First-principles data

r²SCAN on r²SCAN+rVV10 geometries run on 2H-MoS2 (P63/mmc) with Ta on 12.5% of the Mo sites (2.3×10²¹ cm⁻³), bulk layered crystal, periodic array of neutral dopants, at the undoped r2SCAN+rVV10 lattice (remark: the same calculation in HSE06 missed its lab check) finished: change in m_opt with SOC relative to without SOC (undoped host, RBA, matched hole density) = 0.0 %
r2SCAN run on ZnO in the P63mc structure containing 8.8×10²⁰ niobium impurities per cubic centimeter on 2.08% of the zinc lattice positions, periodic array of neutral dopants, at the undoped r2SCAN lattice, site symmetry m (remark: the same calculation in HSE06 missed its lab check; another form is close in energy, and other methods may prefer it) finished: spin-orbit-induced relative change in m*_opt of the undoped host at equivalent rigid-band electron doping = 0.0 %
r2SCAN run on Ge (Fd-3m) with Te on 3.12% of the Ge sites (1.4×10²¹ cm⁻³), periodic array of neutral dopants, at the undoped r2SCAN lattice, conduction band edge taken at L (remark: the same calculation in HSE06 missed its lab check) finished: spin-orbit-induced relative change in m*_opt of the undoped host at equivalent rigid-band electron doping = 0.0 %
r2SCAN run on SiGe (F-43m) with Sb on 6.25% of the Si sites (1.5×10²¹ cm⁻³), ordered alloy, periodic array of neutral dopants, at the undoped r2SCAN lattice (remark: the same calculation in HSE06 missed its lab check) finished: spin-orbit-induced relative change in m*_opt of the undoped host at equivalent rigid-band electron doping = 0.0 %